DFT results

| compound | symmetry | system | functional | remark | result |
|---|---|---|---|---|---|
| orthorhombic Co4NiPd | Amm2 | (110) facet, film thickness 5.4 Å | DFT-PBEsol | - | density of states N(E) averaged over approximately E_F ± 0.2 eV 1.204 states/eV per atom; spin polarization near E_F -64.51 %; maximum site-projected spin moment 1.902 μB |
| tetragonal CuGa4Y5 | P4/mmm | (101) facet, film thickness 3.4 Å | DFT-HSE06 | - | density of states N(E) averaged over approximately E_F ± 0.2 eV 0.838 states/eV per atom |
| Mo2PtPd6 | C2/m | - | r²SCAN-L | - | density of states N(E) averaged over approximately E_F ± 0.2 eV 0.955 states/eV per atom |
| VRh | P4/mmm | (101) surface, 4.3 Å film | DFT-PBEsol | doubtful: the cells may differ in a second way, such as a distortion that only some of them made, so their differences needn't come from the stated change | density of states N(E) averaged over approximately E_F ± 0.2 eV 1.706 states/eV per atom |